{"formula": "BaCoSi₂", "sg": "R-3m, no. 166", "xc": "DFT-r2SCAN", "⟨V_Bader⟩(Ba) [Å³]": 27.4, "⟨V_Bader⟩(Co) [Å³]": 16.5, "⟨V_Bader⟩(Si) [Å³]": 18.5}
{"formula": "RbTl₂NpF₈", "sg": "I-4m2, no. 119", "xc": "r2SCAN+U", "⟨V_Bader⟩(Rb) [Å³]": 25.1, "⟨V_Bader⟩(Tl) [Å³]": 29.5, "⟨V_Bader⟩(Np) [Å³]": 14.3, "⟨V_Bader⟩(F) [Å³]": 15.1}
{"formula": "Ba2PdGa4Ge3", "sg": "P-4m2", "xc": "DFT-r2SCAN", "⟨V_Bader⟩(Ba) [Å³]": 25.9, "⟨V_Bader⟩(Pd) [Å³]": 23.5, "⟨V_Bader⟩(Ga) [Å³]": 19.0, "⟨V_Bader⟩(Ge) [Å³]": 24.3}
{"formula": "ScMgAl₂", "sg": "Cmcm, no. 63", "xc": "DFT-r2SCAN", "⟨V_Bader⟩(Sc) [Å³]": 13.0, "⟨V_Bader⟩(Mg) [Å³]": 6.5, "⟨V_Bader⟩(Al) [Å³]": 27.5}
{"formula": "TlMnGeCl6", "sg": "P312", "xc": "r2SCAN+U+rVV10", "⟨V_Bader⟩(Tl) [Å³]": 32.6, "⟨V_Bader⟩(Mn) [Å³]": 11.2, "⟨V_Bader⟩(Ge) [Å³]": 12.2, "⟨V_Bader⟩(Cl) [Å³]": 31.1}
{"formula": "C₇H₄Cl₂O", "sg": "P2₁/c, no. 14", "xc": "r2SCAN+rVV10", "⟨V_Bader⟩(C) [Å³]": 9.5, "⟨V_Bader⟩(H) [Å³]": 5.9, "⟨V_Bader⟩(O) [Å³]": 16.9, "⟨V_Bader⟩(Cl) [Å³]": 28.0}
{"formula": "RbBa2BiO", "sg": "P4/mmm", "xc": "r2SCAN+rVV10", "⟨V_Bader⟩(Rb) [Å³]": 25.4, "⟨V_Bader⟩(Ba) [Å³]": 29.1, "⟨V_Bader⟩(Bi) [Å³]": 59.7, "⟨V_Bader⟩(O) [Å³]": 17.2}
{"formula": "ZnGa3ON3", "sg": "P1", "xc": "DFT-r2SCAN", "⟨V_Bader⟩(Zn) [Å³]": 10.6, "⟨V_Bader⟩(Ga) [Å³]": 9.2, "⟨V_Bader⟩(O) [Å³]": 12.7, "⟨V_Bader⟩(N) [Å³]": 13.7}